Crystal; Space group; System; Functional; Remark; Conduction-band effective mass [m_e]; experimental value
orthorhombic SrPtH₄; Immm, no. 71; [001], [100] shear strain component = +3.38%; HSE06 hybrid DFT; -; 0.30; -
rhombohedral CsIrS₂; R3m, no. 160; -; HSE06 hybrid DFT; -; 0.45; -
tetragonal ordered Zr₀.₅Ti₀.₅PdSi; P4̄m2, no. 115; -; vdW-DF-cx; doubtful; 0.80; -
triclinic ScAgSn₂Se₄; P1̄, no. 2; ordered, space group P1̄; r2SCAN meta-GGA; -; 0.55; -
ordered PbSe₀.₇₅Te₀.₂₅; -; free-standing 2D crystal; DFT (PBEsol); doubtful; 0.12; -
monoclinic Sr₂BiSbO₄BrCl; Pm, no. 6; 8 GPa; DFT (PBEsol); -; 0.64; -
rhombohedral ordered Hg₀.₂Mg₀.₈Se₀.₄Te₀.₆; R3m, no. 160; +0.8% axial strain in the [112̄0] direction; AM05; -; 0.13; -
cinnabar (HgS); -; 1.5 GPa; rev-vdW-DF2; -; 0.75; HgS (zinc blende, F-43m) at ambient pressure: electron mass 0.05 m_e
orthorhombic Li₆TaBiO₈; Fmm2, no. 42; -1% axial strain in the [010] direction; r²SCAN+SOC; -; 1.10; -
tetragonal Li₂CuPS₄; I4̄2m, no. 121; -; r2SCAN meta-GGA; -; 0.52; -
trigonal Al₃Cu₃SeS₅; P31m, no. 157; -; r²SCAN+D3(BJ); -; 0.32; -
orthorhombic AgCNS; -; ε_biax = +3% in the (001) plane; r2SCAN meta-GGA; -; 0.82; -